HSE12 predicts that karelianite (V₂O₃) has a largest spin moment on one atom of 1.647 μB. As measured, it has an ordered moment of 1.2 μB (for V). r²SCAN-L predicts that the (101̄1) surface of Ni₂CuAl₄ [No. 166] (10.4 Å thick) has a density of states within about 0.2 eV of the Fermi level of 0.474 states/eV per atom. BEEF-vdW predicts that the (0 0 1) surface of YbFe₄Ge₂ [No. 136] (9.4 Å thick) (remark: 4f moments left out) has a density of states within about 0.2 eV of the Fermi level of 0.944 states/eV per atom, a spin polarisation near the Fermi level of -49.03 % and a largest spin moment on one atom of 2.348 μB. hybrid DFT (HSE06) predicts that Zn substituting for Pd in Pd2Cu2Sn [C2/m] (1 in 12) has a density of states within about 0.4 eV of the Fermi level of 0.264 states/eV per atom. DFT (PBEsol) gives NdBiSbO₄I [No. 139] a formation energy of -2.01 eV per atom. hybrid DFT (HSE06) gives the (001) surface of FrVTe2 [C2/c] (8.5 Å film) an ionization energy of 4.86 eV. PET-OMAD-S (machine-learned potential) predicts that an Al_B center in ZrCo₂BSi [No. 107] (1/5 substitution) has a substitution energy of 1.22 eV. DFT (PBEsol) predicts that FeCo₃Ga₂ [No. 123] has a lattice constant a of 2.840 Å, a lattice constant c of 8.435 Å, a density of 9.082 g/cm³, a mean distance to the nearest neighbour of 2.442 Å and a mean distance from Fe to its 8 nearest neighbours of 2.417 Å. DFT (r2SCAN) predicts that the (1 1 0) surface of Co₃CuAl₄ [No. 123] (6.0 Å thick) has a work function of 4.82 eV. DFT (r2SCAN) gives a Ti_Ni (q = 0) center in TiNiSi₄ [No. 12] (calculated in a cell of 36 atoms) a mean outward shift of the defect site's first shell of neighbours of 0.120 Å and a largest shift of a host atom of 0.403 Å. DFT (PBEsol) gives the (1 0 1) surface of Ba₉In₄ [No. 87] (5.4 Å thick) a surface energy of 0.37 J/m². TM predicts that a V_Cl (q = 0) center in Cs₂HfF₄Cl₂ [No. 12] (calculated in a cell of 36 atoms) has a net spin moment of the cell of 1 μB. HSE06+D3(BJ) predicts that a two-dimensional (2D) nanosheet of Hf₃S₂SeTe₃ [No. 146] (2L) (remark: doubtful: this k-mesh is coarse for a metal) has an electron affinity of 4.59 eV. LAK predicts that the (3 1 1) surface of diamond cubic Si [No. 227] (16.4 Å thick hydrogen-passivated film) has an ionization energy of 5.06 eV. PET-OMat-S (machine-learned potential) gives SrRuFeGe₂ [No. 119] a formation energy of -0.36 eV per atom. DFT (r2SCAN) predicts that a neutral Pt-on-Al antisite (site 2 of 2) in NbPt12Al3 [P4/mmm] (32-atom cell) has a density of states within about 0.4 eV of the Fermi level of 0.579 states/eV per atom.